{"compound": "the aqueous cleavage of the Si-Si bond of SiH(OH)2-SiH3 (a cluster model of silicon) by NH2O⁻", "system": "3 further explicit waters, etchant at 1 mol/L, associative path", "method": "ωB97M-V/SMD//B3LYP-D4", "remark": "this method missed its lab check", "Gibbs energy barrier at 25 °C (largest rise from the reactants or any minimum reached first) [kJ/mol]": 32.0, "log10 of the Eyring rate per bond in s⁻¹ (25 °C, 1 mol/L of etchant)": 7.2}
{"compound": "freestanding (112)-oriented tetragonal ZrO₂ (P42/nmc) thin film with a thickness of 8 cation layers", "system": "Miller indices refer to a 3.6 × 3.6 × 5.2 Å cell, 2 O per 37 Å² cell on each surface replaced by 2 F each", "method": "one-shot HSE06 on r2SCAN+rVV10 orbitals and geometries", "remark": "not checked against measurements; the bare film is only metastable; it may have no barrier to the lower form; only metastable", "energy change from the bare film (per O replaced by 2 F, taking up HF and giving off H2O, negative if favorable) [eV]": -2.525, "change in ionisation energy from the bare film (from the bulk band edge, mean of both faces) [eV]": 2.35}
{"compound": "reaction MoI* + H* → Mo* + HI* on Mo/Si-terminated tetragonal MoSi2(110)", "method": "harmonic transition-state theory on RPBE//rev-vdW-DF2", "remark": "no saddle, and the path may rise further", "log10 of the forward rate constant in s⁻¹ (200 °C, per site at unit coverages)": -5.5, "log10 of the forward rate constant in s⁻¹ (300 °C, per site at unit coverages)": -2.3, "log10 of the forward rate constant in s⁻¹ (400 °C, per site at unit coverages)": 0.0, "log10 of the backward rate constant in s⁻¹ (300 °C, per site at unit coverages)": 12.6}
{"compound": "La₂O₃(0001) (hexagonal, hydroxylated, 10.0 OH/nm²)", "system": "surface O atom (bonded to 3 La, and to Al of the adsorbate; 0.3 Å below the adsorbate-free surface's top heavy atom; one of 2 alike) beside the adsorbed product of the step O-H* + O-AlEt2* → (O)2AlEt* + C2H6 (earlier: AlEt3 monomer binds at O-H and loses Et as C2H6), adsorbate coverage of 0.83 per nm²", "method": "r2SCAN ΔSCF on r2SCAN+rVV10 geometries", "remark": "its lab check passed, but had no case like this; one of several forms of this termination; the surface is metastable, as it has a lower form; the substrate's O line converged slowly; the product may have lower forms", "initial-state part of the O 1s shift (relative to the substrate's own line) [eV]": -0.10}
{"compound": "S substituting for Si at the coincidence interface of Si-terminated NiSi2(111) with Ta-terminated WC-type TaN(0001)", "system": "substituting for Si 2.6 Å from the interface plane, one solute atom per 0.88 nm², matched at 7:12 surface cells, rotated by 10.9°, TaN strained by -1% and -1%", "method": "r²SCAN", "remark": "not checked against measurements; an idealized interface, with no sites tried inside the TaN", "segregation energy from a substitutional site in bulk NiSi2 (negative if bound) [eV]": -0.34}
{"compound": "amorphous Ga₂O₃ (a-Ga₂O₃)", "system": "Ga atom (bonded to 4 O; to 5 O without the defect; 2.33 Å from the defect) at an O vacancy (charge 0; the missing O was bonded to 3 Ga; nearest metals Ga at 1.4 Å, Ga at 1.7 Å, Ga at 2.3 Å, Ga at 3.0 Å and Ga at 3.6 Å)", "method": "HSE06 on r2SCAN geometries", "remark": "such values missed their lab check; a learned potential made the glass", "quadrupole coupling C_Q of ⁷¹Ga [MHz]": 14.5}
{"compound": "clean Al(111)", "system": "N atom (bonded to 2 C and Zr, and to Al of the surface; one of 2 alike) of intact adsorbed ZrCp(NMe2)3, adsorbate coverage of 0.91 per nm²", "method": "r2SCAN ΔSCF on r2SCAN+rVV10 geometries", "remark": "its lab check passed, but had no case like this; partly dissociated, with a bond stretched by over 18%", "core-level N 1s binding energy (from the Fermi level, calibrated to one measured line) [eV]": 398.60}
{"compound": "Ge(100)-(2×1):Cl with one Cl per dimer Ge atom", "system": "one impact of a neutral 50 eV Ar atom, impinging along the normal, 0.1 Å off the middle of the widest gap between top atoms, lateral distances 0.09 Å to Ge sitting 2.6 Å below the top and 1.91 Å to Ge sitting 4.0 Å below the top, 0 K slab, depths referenced to the host's top atom (positive below, negative above)", "method": "r2SCAN molecular dynamics", "remark": "one trajectory, not a mean", "distance from the projectile to its nearest atom (at 0.8 fs) [Å]": 3.70, "distance from the projectile to its nearest atom (at 5 fs) [Å]": 3.30, "distance from the projectile to its nearest atom (at 9.2 fs) [Å]": 2.99, "distance from the projectile to its nearest atom (at 13.4 fs) [Å]": 2.81, "distance from the projectile to its nearest atom (at 17.6 fs) [Å]": 2.77, "distance from the projectile to its nearest atom (at 21.9 fs) [Å]": 2.89}
{"compound": "reactant complex of the gas-phase abstraction Cu(Me-amd) + OH → Cu(CH3NC(CH2)NCH3) + H2O", "system": "doublet; Me-amd: N,N'-dimethylacetamidinate", "method": "ωB97X-D3(BJ)", "C-H distance (bond that the reaction breaks) [Å]": 1.10, "C-H Mayer bond order (bond that the reaction breaks)": 0.94, "O-H distance (bond that the reaction forms) [Å]": 5.95, "O-H Mayer bond order (bond that the reaction forms)": 0.00}
{"compound": "YAG (Y3Al5O12)", "space_group": "Ia-3d", "system": "Re on Y's site", "method": "G0W0 from r2SCAN + r2SCAN relaxation energies", "remark": "spin-orbit coupling matters here, and is left out; less sure for a partly filled d or f shell; the host's gap may be too narrow; not converged with the cell's size; not checked against measurements", "transition level above valence band (+1/0) [eV]": 4.54}
{"compound": "Sb-doped MgZnO₂ (Pmc2₁), 6.25% Sb_Mg, 1.3×10²¹ cm⁻³", "system": "ordered alloy, periodic neutral dopants, undoped r2SCAN lattice, site symmetry m, no SOC", "method": "LAK on r2SCAN geometries", "remark": "not checked against measurements; another form is close in energy, and other methods may prefer it", "spectral weight kept by the unfolded band (at the Fermi surface) [%]": 66, "share of the band on Sb (at the Fermi surface) [%]": 15, "share of the band on the replaced atom before doping (at the Fermi surface) [%]": 0.6}
{"compound": "gas-phase protolysis Pt(MeCp)(CH3)3 + CH3CH2OH → Pt(CH3CH2O)(MeCp)(CH3)2 + CH4", "method": "ωB97M-V//ωB97X-D3(BJ)", "Eckart tunneling factor at the highest transition state (100 °C)": 4.2, "Eckart tunneling factor at the highest transition state (200 °C)": 2.2, "Eckart tunneling factor at the highest transition state (300 °C)": 1.7, "Eckart tunneling factor at the highest transition state (400 °C)": 1.4}
{"compound": "aluminium nitride (AlN)", "system": "Coᵢ center, q = -1, defect density 1×10²⁰ cm⁻³, without phonon-carrier scattering, orientational average", "method": "PBEsol (partly with r2SCAN force constants) + T-matrix and Boltzmann transport", "remark": "the same calculation in r2SCAN missed its lab check on dopants that give free carriers; the defect's scattering is probably a little low; from a small supercell, whose images affect the defect strongly", "reduction of the lattice thermal conductivity at 300 K [%]": 60, "added thermal resistivity at 300 K [m K/kW]": 4.8}
{"compound": "hafnon (hafnium(IV) silicate)", "system": "Y_Hf–Al_Si, charge -1, spin 1/2, about Cs symmetry, nucleus: Y with 8 O at 2.17 to 2.40 Å, part of the defect, 2.28 Å from the atom with the most spin", "method": "r2SCAN on HSE06 geometries", "remark": "the isotropic part lacks core polarization", "isotropic ⁸⁹Y hyperfine coupling a [MHz]": 4.73, "axial ⁸⁹Y hyperfine coupling b (A∥ = a + 2b) [MHz]": 0.22}
{"compound": "a single Mn adatom on Ag(110)", "method": "transition-state theory on RPBE with r2SCAN+rVV10's prefactor", "remark": "the same calculation in r2SCAN+rVV10 missed its lab check on barriers; only a scale, as the barrier is under 3 kT", "rate per path of hopping in the easiest direction (400 °C) [s⁻¹]": 1.2e+11}
{"compound": "amorphous indium gallium oxide with an atomic In:Ga ratio of 1:1", "system": "In atom (bonded to 5 O; 2.58 Å from the defect) at interstitial H (charge -1; as a hydroxyl; nearest metals Ga at 2.3 Å, Ga at 2.6 Å, In at 2.6 Å, Ga at 2.7 Å and In at 2.7 Å)", "method": "r²SCAN", "remark": "not checked against measurements; a learned potential made the glass; metals trap two of the electrons, and in HSE06 such forms are almost never as stable as charge +1; includes a lasting rearrangement of the glass; without the cell's charged background, about 0.2 eV higher per unit of positive charge; with the core hole its sign may differ", "initial-state In 1s binding-energy shift (relative to its element's mean in the defect-free film) [eV]": -0.06, "initial-state In 1s binding-energy shift (relative to the same atom without the defect) [eV]": -0.22}